Computed values

We ran HISS + transition-state theory with a kT/h prefactor on a threefold-coordinated Si atom bonded to two O and one Si near the interface of SiO2 on Si0.75Ge0.25(110) strained to the in-plane lattice constant of Si (1.4 Å into the amorphous SiO2 from interface 1, total charge 0, reaction: Si-H + H′2 → Si-H′ + HH′) (remark: one path at one site in one model; the same calculation in HSE06 missed its lab check) and found that its log10 of the zero-point-corrected forward rate per second (at 125 °C) is -14.1, its log10 of the zero-point-corrected forward rate per second (at 400 °C) is -2.8, its log10 of the zero-point-corrected reverse rate per second (at 125 °C) is -19.8 and its log10 of the zero-point-corrected reverse rate per second (at 400 °C) is -6.2.
When hexagonal ScAuGe (space group P6_3mc) (r2SCAN structure) is calculated with r2SCAN (remark: its Fermi surface is small, so slight doping could change this greatly), the product ρλ of resistivity and mean free path (constant mean free path, along a) is 146 ×10⁻¹⁶ Ω m², the product ρλ of resistivity and mean free path (constant mean free path, along c) is 159 ×10⁻¹⁶ Ω m² and the product ρλ of resistivity and mean free path (constant mean free path, from the conductivity's mean over directions) is 150 ×10⁻¹⁶ Ω m².
We ran r2SCAN ΔSCF on an N atom (bonded to 3 Ti at 2.10 to 2.15 Å and 2 Zr at 2.15 to 2.19 Å; 3.6 Å from the defect's centre; 1.3 Å outside the electrode's outer plane that the polarization points towards) at Al on Ti's site (in the electrode's outer plane that the polarization points towards) in a stack of orthorhombic Hf0.5Zr0.5O2 slab between the (111) surfaces of two TiN electrodes (remark: atoms' shifts narrowly missed their lab check; one small model of the interface; includes a wider rearrangement of the stack; atoms move off their sites; the stack's own moments are left out) and found that its core-level N 1s binding energy (from the Fermi level, calibrated to one measured line) is 397.11 eV and its core-level N 1s binding-energy shift (relative to the mean line inside the electrode without the defect) is 0.04 eV.
We ran ωB97M-V//PBE0-D3(BJ) on the gas-phase reaction Ta(OMe)5 + HF → TaF(OMe)4 + MeOH (remark: not checked against measurements; the reactants first form a complex; a lower saddle may have been missed; the barrier from the reactants' complex may be much higher) and found that its activation enthalpy at 298 K (one step, from separated reactants) is -35.3 kJ/mol, its Gibbs energy of activation at 298 K and 1 bar (one step, from separated reactants) is 9 kJ/mol, its Gibbs energy of activation at 500 K and 1 bar (one step, from separated reactants) is 41 kJ/mol and its Gibbs energy of activation at 700 K and 1 bar (one step, from separated reactants) is 73 kJ/mol.
We ran r2SCAN-D4//ωB97X-D3(BJ) on the gas-phase electron-impact dissociative ionization Bi(OH) + e⁻ → OH⁺ + Bi + 2e⁻ (remark: not checked against measurements) and found that its thermochemical threshold energy at 0 K is 15.72 eV.
We ran harmonic transition-state theory on r2SCAN+rVV10//rev-vdW-DF2 on splitting of Ir(C2H4)F5* into co-products IrF5* and C2H4* on the (111) face of iridium (remark: the same calculation in rev-vdW-DF2 missed its lab check on barriers; only an estimate, as no saddle converged) and found that its log10 of the forward rate constant in s⁻¹ (200 °C) is -5.4, its log10 of the forward rate constant in s⁻¹ (300 °C) is -1.7, its log10 of the forward rate constant in s⁻¹ (400 °C) is 0.9 and its log10 of the backward rate constant in s⁻¹ (300 °C, per site at unit coverages) is -5.4.
When the polar orthorhombic Pca21 phase of ZrO2 in which strontium replaces 6.25% of the cations, filling consecutive cation planes normal to c one at a time, and 3.12% of the oxygen atoms are removed for charge balance (stress-free, Zr30Sr2O62 cell) is calculated with r2SCAN (remark: not checked against measurements), the Hill bulk modulus is 195 GPa and the Hill shear modulus is 88 GPa.
We ran HSE06//r2SCAN+rVV10 on the removal of one surface atom as SF4(g) on 1L MoS2, fluorine-for-sulfur substitution, 5.7 atoms/nm² (1.40 nm² cell) (remark: not checked against measurements; a rebuilt layer, which a real surface needn't reach; an upper bound) and found that its removal energy (at the easiest site found, with any ligands taken from the surface) is 12.12 eV.
When a top Ni atom (originally bonded to 5 Cl) carrying 1 PF3 on (10-14) NiCl2 (1.44 nm² cell) is calculated with r2SCAN+rVV10, the Bader charge of the Ni atom is 1.03 e, the total Bader charge of the ligands is 0.12 e, the outward displacement of the Ni atom is 0.20 Å, the length of the Ni atom's shortest bond to the surface is 2.37 Å and the number of the Ni atom's remaining bonds to the surface is 5.
When In-doped SiGe (F-43m, 8.7×10²⁰ cm⁻³, 3.7% of Si sites substituted) (ordered alloy, periodic array of neutral dopants, at the undoped r2SCAN lattice, no spin-orbit coupling) is calculated with TASK on r2SCAN geometries (remark: not checked against measurements), the number of free holes per dopant is 1.
When Al(CH3)I2(ads) on Al3Sc(111) with Al/Sc termination is calculated with rev-vdW-DF2 (remark: this method missed its lab check on binding energies), the harmonic free energy of adsorption at 10 Pa (200 °C) is -0.87 eV, the harmonic free energy of adsorption at 10 Pa (300 °C) is -0.60 eV and the harmonic free energy of adsorption at 10 Pa (400 °C) is -0.34 eV.
We ran transition-state theory on optB88-vdW//r2SCAN+rVV10 on the reaction [C5H9O2]* + MoCl5 → Cl* + [C5H9O2]MoCl4* at a full inhibitor layer of pivalic acid (bound by tBuCOOH → C5H9O2* + ½ H2; 3.9 per nm²) on clean TiN(100) surface (1.78 nm² cell, gas at 10 Pa) (remark: not checked against measurements; each molecule is taken to wait as the bound ion; from a constrained structure, not a true saddle; the adsorbed precursor is ionized, so this holds only at about one per cell; the final products' energy is unknown; the reference layer relaxed to a lower form; with estimated vibrations) and found that its log10 of the net rate per site in s⁻¹, ignoring competing reactions (250 °C) is -27.0, its log10 of the net rate per site in s⁻¹, ignoring competing reactions (400 °C) is -21.2 and its log10 of the net rate per site in s⁻¹, ignoring competing reactions (550 °C) is -17.7.
When tetragonal Hf0.5Zr0.5O2:Ti (P42/nmc, Ti at 6.25% of cations) (clamped to the polar phase's (111) plane at -1% biaxial strain, in its own lowest orientation, one quasi-random Hf15Zr15Ti2O64 cell) is calculated with HSE06 on r2SCAN+rVV10 geometries (remark: the same calculation in r2SCAN+rVV10 missed its lab check; the tetragonal cell is distorted, and is tetragonal only on average), the energy relative to the polar Pca21 film is 18.9 meV per formula unit.
We ran r2SCAN+rVV10//rev-vdW-DF2 on solid Ni(C7H14NS2)2 (C7H14NS2 has SMILES CCCCN(CC)C(=S)[S-]) (molecular crystal, space group P21/c, 2 formula units per primitive cell) (remark: the same calculation in rev-vdW-DF2 missed its lab check on differences between like compounds) and found that its static sublimation energy (no vibrations) is 195.8 kJ/mol and its sublimation enthalpy at 298 K is 192.6 kJ/mol.
When Sc substituting for one Mo atom at a depth of 2.1 Å in Mo(110) is calculated with rev-vdW-DF2, the height of Sc above the clean surface's top atoms is -2.14 Å, the displacement of Sc from the lattice site is 0.01 Å, the distance from Sc to the nearest Mo is 2.75 Å, the Bader charge of Sc is 1.18 e and the largest displacement of a host atom is 0.10 Å.
When an In atom (bonded to 5 O at 2.09 to 2.35 Å) in amorphous In-Ga-Zn oxide (In:Ga:Zn = 4:2:3) (defect-free, quenched sample 2) is calculated with r2SCAN (remark: such values missed their lab check, which had only other elements; a learned potential made the glass), the quadrupole coupling C_Q of ¹¹⁵In is -175 MHz and the field-gradient asymmetry η is 0.46.